orthorhombic tridymite (SiO₂) (C222₁) by RS-DDH => calculated band gap 10.15 eV [experiment: SiO2 (α-quartz, P3121): band gap = 8.9 eV]
RbAlPH (P6₃mc), +3% biaxial strain in (0001), no Poisson relaxation by rev-vdW-DF2 => elastic strain energy 13.59 meV per atom, mean in-plane stress σ∥ (positive = tensile) 3.113 GPa
K2AgOBr (P4/mmm) by PBEsol => shear modulus (VRH average) 18.11 GPa, Hill-averaged Young's modulus 45.78 GPa, C11 48.51 GPa, C12 10.41 GPa, C13 16.82 GPa
Sc₂In₂AlN₅ (R3m) by r2SCAN+D3(BJ)-ATM => electron effective mass 0.64 m₀
L12 TaCo3 (Pm-3m) by PBEsol => density of electronic states g(E) within roughly 0.4 eV on either side of the Fermi level 1.059 states/eV per atom, ω_max(Γ) of the simulation cell 288.7 cm⁻¹
TiS (P63/mmc), -2.4% biaxial strain in the (10-10) plane by r2SCAN => lowest optical-branch frequency at the BZ center (negative for an imaginary mode) 250.8 cm⁻¹
RbK₄CuO₂Te (P4/mmm), in the RbK₄CuO₂Se lattice by HSE06 => calculated lowest direct band-gap energy E_dir 2.644 eV
Sc2HfInC (P4/mmm), +1.5% uniaxial strain along [110], other dimensions held by HSE06 => lowest optical-branch frequency at the BZ center (negative for an imaginary mode) 118.7 cm⁻¹
BeScAlSe₄ (I4̄) by PET-OMAD-S (machine-learned potential) => bulk modulus B0 39 GPa
Al₂B₃P₄As (R3m) by HSE06 => calculated lowest direct band-gap energy E_dir 2.214 eV, hole effective mass (harmonic mean over directions) 0.392 m₀
LaCuO₃ (R3̄c), uniaxially strained by -1.2% along [112̄0] by PBEsol+DMFT => max. long-lived d moment (PM state) 0.111 μ_B, largest instantaneous d-electron local moment 0.942 μ_B, mass enhancement m*/m 1.317
Tl₂HSBr (P4mm) by PBEsol => lowest optical-branch frequency at the BZ center (negative for an imaginary mode) -228.4 cm⁻¹